Calculated properties

We ran r2SCAN+rVV10 on C7H4CoO2S (space group C2/c) and found that its Co 3d orbital occupancy per atom is 7.3, its Co 3d-band center vs. VBM (occupied states) is -2.20 eV, its H 1s orbital occupancy per atom is 0.7, its H 1s-band center vs. VBM (occupied states) is -6.55 eV, its C 2p orbital occupancy per atom is 2.6 and its C 2p-band center vs. VBM (occupied states) is -5.61 eV.
We ran r2SCAN+rVV10 on monoclinic Y₄AlTeSe₂ (space group P2/m) and found that its DOS(EF) is 0.38 per eV per atom.
We ran r2SCAN meta-GGA on tetragonal Ru₂PdGa₃ (space group P4/mmm) and found that its ε″ (interband, 3 eV) is 12 and its ε″ (interband, 5 eV) is 6.6.
We ran r2SCAN meta-GGA on NiAuZn6 (space group P4/mmm) and found that its D(EF) with spin-orbit interaction is 0.24 per eV per atom.
When orthorhombic Ni₅Pd₂ (space group Ibam) is calculated with r2SCAN meta-GGA, the magnetic moment at the Pd site is 0.24 μB.
When cubic AuCr₂Se₄ (space group Fd3̄m) is calculated with r2SCAN meta-GGA, the magnetic moment at the Au site is -0.11 μB, the magnetic moment at the Cr site is 2.90 μB and the magnetic moment at the Se site is -0.16 μB.
When trigonal Al₂O₃ (aluminium oxide) (space group P3̄1c) is calculated with r2SCAN meta-GGA, the electron effective mass for density of states calculations is 0.41 m0, the effective density of states in the conduction band at room temperature is 6.6e+18 cm⁻³, the energy of the next conduction band above the lowest one is 1.86 eV, the hole effective mass mp* is 3.0 m0, the valence band DOS mass is 5.6 m0 and the effective density of states in the valence band at room temperature is 3.3e+20 cm⁻³.
When orthorhombic Rb₂WSe₄ (rubidium tetraselenotungstate) (space group Pnma) is calculated with r2SCAN+rVV10, the average atomic basin volume of rubidium from Bader analysis is 28.4 Å3, the average atomic basin volume of tungsten from Bader analysis is 17.3 Å3 and the average atomic basin volume of selenium from Bader analysis is 39.2 Å3.
When cubic Cu₃MgCr₄O₁₂ (space group Im3̄) is calculated with r2SCAN+U, the Cu 3d orbital occupancy per atom is 9.1, the barycentre of the filled part of the Cu 3d band referenced to the Fermi energy is -4.14 eV, the Cr 3d orbital occupancy per atom is 4.0, the barycentre of the filled part of the Cr 3d band referenced to the Fermi energy is -2.84 eV, the O 2p orbital occupancy per atom is 5.0 and the barycentre of the filled part of the O 2p band referenced to the Fermi energy is -3.80 eV.
We ran r2SCAN meta-GGA on Ca2MgIr2 (space group Immm) and found that its real permittivity ε′ at 633 nm is 0.86 and its imaginary part of the dielectric function at 633 nm is 13.
We ran r2SCAN+rVV10 on the Mössbauer hyperfine parameters of 121Sb in orthorhombic Y₁₀SiSb₅ (space group Pmc2₁) and found that its mean isomer shift δ with respect to InSb is 1.79 mm/s.
We ran r2SCAN+U on cubic Cu₃MgCo₄O₁₂ (space group Im3̄) (remark: One compound that might be among its lowest competing phases, Cu5Co19O32 (structure by analogy, space group R3m, with 56 atoms in its primitive cell), went uncalculated, so the energy above the hull may be too low) and found that its energy above the convex hull is 97 meV/atom.